[r²SCAN] hexagonal Ca2VIr3 [P63/mmc], (10-10) face, 14.2 Å thin film: mean nearest-neighbor separation = 2.660 Å, separation of the film's two opposite outermost atomic planes = 13.20 Å, shortest interatomic contact = 2.472 Å
[GGA-PBEsol] Co3Ir3Cu2Al6 [Pm]: avg. distance from Co to its 12 NNs = 2.625 Å, avg. distance from Ir to its 12 NNs = 2.633 Å
[PET-OMat-S (machine-learned potential)] In6P2As3Sb [P-4m2], neutral In vacancy (site 2 of 3), 24-atom cell, from the pure elements: energy of formation = 1.94 eV
[HSE] ZrW2Cr3N6 [P312] (remark: doubtful): maximum local spin moment = 2.599 Bohr magnetons
[GGA-PBEsol] Zr2PtSi2Ge, (100) film, slab thickness of about 8 Å, surface indexed in the ordered cell: a = 6.492 Å, lattice constant b = 7.530 Å, mean nearest-neighbor separation = 2.537 Å, out-of-plane distance between the outermost atoms = 6.415 Å
[GGA-PBEsol] orthorhombic CoPTe [Pca21]: V/N = 16.1 Å^3/atom
[TASK] rhombohedral Hf2Mo3Cr [R-3m]: density of states within about 0.4 eV of the Fermi energy = 0.534 states/eV per atom
[GGA-PBEsol] ZrTiAs2 [P-3m1], (11-20) surface, 7.4 Å film: mean nearest-neighbor separation = 2.524 Å, separation of the film's two opposite outermost atomic planes = 6.268 Å, shortest interatomic contact = 2.421 Å
[GGA-PBEsol] tetragonal Mg3HfNi4 [P4/mmm]: E_f = -0.21 eV/atom
[HSE] tetragonal PtIn2 [I4/mcm], (101) face, 8.5 Å thin film: vacuum work function = 4.35 eV
[r²SCAN] rhombohedral Li2Cd2PSb [R3m], Vac_Li^× center (4-fold site), 24-atom host supercell, chemical potentials taken from the elemental phases: energy of formation = 1.52 eV
[GFN1-xTB (tight binding)] Nb2W2S7Te [P3m1]: density of states within about 0.4 eV of the Fermi energy = 0.562 states/eV per atom
[r2SCAN+rVV10] tetragonal Co3Ga2Al [P4/mmm], (110) face, 8.0 Å thin film: vacuum work function = 5.01 eV
[HSE] hexagonal Pt2Sn3 [P63/mmc], Cu_Pt center, 8.33% Cu doping: density of states within about 0.4 eV of the Fermi energy = 0.246 states/eV per atom
[DFT-LDA] tetragonal Ti3Bi [I4/mcm], (100) face, 10.7 Å thin film (remark: doubtful: it includes the strain energy of another functional's geometry): surface energy σ = 1.41 J/m2
[WC] trigonal TaNbN2 [P-3m1]: density of states within about 0.4 eV of the Fermi energy = 0.293 states/eV per atom
[r2SCAN+rVV10] orthorhombic VSnS4 [Pmn21], sheet, 1 layer thick: cleavage energy Ecl = 0.31 J/m2
[PET-OMAD-S (machine-learned potential)] tetragonal TiTaSi [I4/mmm]: V/N = 16.3 Å^3/atom
[SevenNet-l3i5 (machine-learned potential)] monoclinic Sc2In2GaN5 [C2/m]: E_f = -0.64 eV/atom
[r²SCAN] tetragonal Ba2SrIn [I-4], (100) face, 14.1 Å thin film: vacuum work function = 2.34 eV
[GGA-PBEsol] Pt2S3Se, neutral S vacancy (site 1 of 3) in a sheet, 36-atom cell, from the pure elements: energy of formation = 2.03 eV
[r²SCAN] La2Lu2Te2SeS [P2/m]: V/N = 27.5 Å^3/atom
[vdW-DF2] tetragonal Pb4GeTe5 [I4], (100) face, 15.0 Å thin film: valence band maximum below the vacuum level = 5.04 eV
[HSE] monoclinic HgZn2S3 [P21], Ag_Hg center, 1 out of 4 (remark: doubtful: it includes the strain energy of another functional's geometry): ΔE_sub = 1.19 eV
[GGA-PBEsol] In6NP2As3 [P1], Se substituting for As (site 1 of 3), 1 in 12: computed ε(lowest unoccupied) − ε(highest occupied) = 0.000 eV
[OFR2] tetragonal Ba2Pt4Ga3Sn [P-4m2], He_i^× center, 30-atom host supercell: density of states within about 0.4 eV of the Fermi energy = 0.469 states/eV per atom
[HSE] rhombohedral Cs3Al2GaBi3H3 [R3]: computed band gap Eg = 0.84 eV
[r²SCAN] tetragonal Rh5PtNi2 [I4/mmm]: a = 5.310 Å, c-axis lattice parameter = 7.559 Å
[r²SCAN] orthorhombic TiMnSb [Pnma], (010) face, 5.7 Å thin film (remark: doubtful): mean nearest-neighbor separation = 2.683 Å, separation of the film's two opposite outermost atomic planes = 4.724 Å, shortest interatomic contact = 2.636 Å
[HSE] tetragonal La14InSn [P4/mmm], Vac_La^× center (site 4 of 5), 32-atom host supercell: density of states within about 0.4 eV of the Fermi energy = 1.124 states/eV per atom
[HSE03] tetragonal BaMn2As2O [P4/mmm]: maximum local spin moment = 3.803 Bohr magnetons
[PET-OMAD-S (machine-learned potential)] orthorhombic CsRbPb2Bi2 [Imm2]: E_f = -0.29 eV/atom